Crystal  Symmetry  System  Functional  Remark  Result
SrPO3F (strontium monofluorophosphate)  P2_1/c, monoclinic  hole transport  r²SCAN with spin–orbit coupling  The holes are so heavy that they may hop rather than move in bands, which the calculation assumes  Seebeck coefficient at 600 K (doping 1e+18 per cm³) 827 μV/K; Seebeck coefficient at 600 K (doping 1e+19 per cm³) 629 μV/K; Seebeck coefficient at 600 K (doping 1e+20 per cm³) 431 μV/K; Seebeck coefficient at 600 K (doping 1e+21 per cm³) 233 μV/K
Mg2SnO4 (magnesium orthostannate)  Pbam, orthorhombic  hole transport  r²SCAN with spin–orbit coupling  -  Seebeck coefficient at 600 K (doping 1e+18 per cm³) 778 μV/K; Seebeck coefficient at 600 K (doping 1e+19 per cm³) 580 μV/K; Seebeck coefficient at 600 K (doping 1e+20 per cm³) 384 μV/K; Seebeck coefficient at 600 K (doping 1e+21 per cm³) 205 μV/K
AlVO4 (aluminium orthovanadate)  C2/m, monoclinic  conduction electrons  r²SCAN with spin–orbit coupling  -  Seebeck coefficient at 600 K (doping 1e+18 per cm³) -875 μV/K; Seebeck coefficient at 600 K (doping 1e+19 per cm³) -677 μV/K; Seebeck coefficient at 600 K (doping 1e+20 per cm³) -478 μV/K; Seebeck coefficient at 600 K (doping 1e+21 per cm³) -280 μV/K
Sr2PbO4 (strontium orthoplumbate)  Pbam, orthorhombic  hole transport  HSE06 with spin–orbit coupling  -  Seebeck coefficient at 600 K (doping 1e+18 per cm³) 765 μV/K; Seebeck coefficient at 600 K (doping 1e+19 per cm³) 567 μV/K; Seebeck coefficient at 600 K (doping 1e+20 per cm³) 370 μV/K; Seebeck coefficient at 600 K (doping 1e+21 per cm³) 182 μV/K
Bi2O2Te (bismuth oxytelluride)  I4/mmm, tetragonal  hole transport  r²SCAN with spin–orbit coupling  The undoped crystal's own electrons and holes change the coefficient by 10 μV/K or more up to 10²⁰ per cm³ at 300 K, up to 10²⁰ at 600 K and up to 10²⁰ at 900 K, and the second set's often at heavier doping and lower temperature too. Those values, of which some even have their sign reversed, hang on the overlap, and on giving electrons and holes the same relaxation time. r2SCAN can close a real gap. HSE06 gives these bands a gap of 0.05 eV  Seebeck coefficient at 600 K (doping 1e+18 per cm³) -2 μV/K; Seebeck coefficient at 600 K (doping 1e+19 per cm³) 4 μV/K; Seebeck coefficient at 600 K (doping 1e+20 per cm³) 59 μV/K; Seebeck coefficient at 600 K (doping 1e+21 per cm³) 59 μV/K
O8 Se2 Sr1 Zn1  R-3, rhombohedral  conduction electrons  r²SCAN with spin–orbit coupling  -  Seebeck coefficient at 600 K (doping 1e+18 per cm³) -488 μV/K; Seebeck coefficient at 600 K (doping 1e+19 per cm³) -293 μV/K; Seebeck coefficient at 600 K (doping 1e+20 per cm³) -121 μV/K
B2 TiRu  Pm-3m  electrons  HSE06 with spin–orbit coupling  -  Seebeck coefficient at 600 K (doping 1e+18 per cm³) 4 μV/K; Seebeck coefficient at 600 K (doping 1e+19 per cm³) 4 μV/K; Seebeck coefficient at 600 K (doping 1e+20 per cm³) 3 μV/K; Seebeck coefficient at 600 K (doping 1e+21 per cm³) 2 μV/K
Ba1 Bi1 F1 Mg1  P4/nmm, tetragonal  conduction electrons  r²SCAN with spin–orbit coupling  The undoped crystal's own electrons and holes change the coefficient by 10 μV/K or more up to 10¹⁸ per cm³ at 900 K, and the second set's often at heavier doping and lower temperature too. Those values hang on the gap, and on giving electrons and holes the same relaxation time. r2SCAN usually makes a gap too narrow. HSE06 gives these bands a gap of 0.90 eV  Seebeck coefficient at 600 K (doping 1e+18 per cm³) -486 μV/K; Seebeck coefficient at 600 K (doping 1e+19 per cm³) -292 μV/K; Seebeck coefficient at 600 K (doping 1e+20 per cm³) -136 μV/K; Seebeck coefficient at 600 K (doping 1e+21 per cm³) -71 μV/K
Ag2 As2 Ba1 Sr1  P-3m1, trigonal  conduction electrons  r²SCAN with spin–orbit coupling  The undoped crystal's own electrons and holes change the coefficient by 10 μV/K or more up to 10¹⁹ per cm³ at 600 K and up to 10¹⁹ at 900 K, and the second set's often at heavier doping and lower temperature too. Those values, of which some even have their sign reversed, hang on the gap, and on giving electrons and holes the same relaxation time. r2SCAN usually makes a gap too narrow. HSE06 gives these bands a gap of 0.52 eV  Seebeck coefficient at 600 K (doping 1e+18 per cm³) -160 μV/K; Seebeck coefficient at 600 K (doping 1e+19 per cm³) -369 μV/K; Seebeck coefficient at 600 K (doping 1e+20 per cm³) -241 μV/K; Seebeck coefficient at 600 K (doping 1e+21 per cm³) -98 μV/K
Ba2YCu5S6  C2/m  electrons  r²SCAN with spin–orbit coupling  The undoped crystal's own electrons and holes change the coefficient by 10 μV/K or more up to 10¹⁸ per cm³ at 900 K, and the second set's often at heavier doping and lower temperature too. Those values hang on the gap, and on giving electrons and holes the same relaxation time. r2SCAN usually makes a gap too narrow. HSE06 gives these bands a gap of 1.83 eV  Seebeck coefficient at 600 K (doping 1e+18 per cm³) -583 μV/K; Seebeck coefficient at 600 K (doping 1e+19 per cm³) -385 μV/K; Seebeck coefficient at 600 K (doping 1e+20 per cm³) -190 μV/K; Seebeck coefficient at 600 K (doping 1e+21 per cm³) -64 μV/K
BiScO3 (bismuth scandium oxide)  R3c, rhombohedral  hole transport  HSE06 with spin–orbit coupling  -  Seebeck coefficient at 600 K (doping 1e+18 per cm³) 843 μV/K; Seebeck coefficient at 600 K (doping 1e+19 per cm³) 644 μV/K; Seebeck coefficient at 600 K (doping 1e+20 per cm³) 446 μV/K; Seebeck coefficient at 600 K (doping 1e+21 per cm³) 250 μV/K
C6H6AgClN4O4  P-1, triclinic  conduction electrons  HSE06 with spin–orbit coupling  -  Seebeck coefficient at 600 K (doping 1e+18 per cm³) -731 μV/K; Seebeck coefficient at 600 K (doping 1e+19 per cm³) -533 μV/K; Seebeck coefficient at 600 K (doping 1e+20 per cm³) -334 μV/K; Seebeck coefficient at 600 K (doping 1e+21 per cm³) -134 μV/K
Au2 S4 Sn1 Sr1  I222, orthorhombic  hole transport  r²SCAN with spin–orbit coupling  The undoped crystal's own electrons and holes change the coefficient by 10 μV/K or more up to 10¹⁸ per cm³ at 900 K, and the second set's often at heavier doping and lower temperature too. Those values hang on the gap, and on giving electrons and holes the same relaxation time. r2SCAN usually makes a gap too narrow. HSE06 gives these bands a gap of 1.50 eV  Seebeck coefficient at 600 K (doping 1e+18 per cm³) 540 μV/K; Seebeck coefficient at 600 K (doping 1e+19 per cm³) 344 μV/K; Seebeck coefficient at 600 K (doping 1e+20 per cm³) 159 μV/K; Seebeck coefficient at 600 K (doping 1e+21 per cm³) 38 μV/K
SrAg2Te2  P-3m1  holes  r²SCAN with spin–orbit coupling  -  Seebeck coefficient at 600 K (doping 1e+18 per cm³) 531 μV/K; Seebeck coefficient at 600 K (doping 1e+19 per cm³) 340 μV/K; Seebeck coefficient at 600 K (doping 1e+20 per cm³) 178 μV/K; Seebeck coefficient at 600 K (doping 1e+21 per cm³) 60 μV/K
PrAlO3 (praseodymium orthoaluminate)  Pm-3m, cubic  hole transport  DFT-HSE06  -  Seebeck coefficient at 600 K (doping 1e+18 per cm³) 732 μV/K; Seebeck coefficient at 600 K (doping 1e+19 per cm³) 534 μV/K; Seebeck coefficient at 600 K (doping 1e+20 per cm³) 338 μV/K; Seebeck coefficient at 600 K (doping 1e+21 per cm³) 161 μV/K
YAlSi  Cmcm  holes  r²SCAN with spin–orbit coupling  The undoped crystal's own electrons and holes change the coefficient by 10 μV/K or more up to 10²¹ per cm³ at 300 K, up to 10²¹ at 600 K and up to 10²¹ at 900 K, and the second set's often at heavier doping and lower temperature too. Those values hang on the overlap, and on giving electrons and holes the same relaxation time. r2SCAN can close a real gap  Seebeck coefficient at 600 K (doping 1e+18 per cm³) 7 μV/K; Seebeck coefficient at 600 K (doping 1e+19 per cm³) 7 μV/K; Seebeck coefficient at 600 K (doping 1e+20 per cm³) 7 μV/K; Seebeck coefficient at 600 K (doping 1e+21 per cm³) 6 μV/K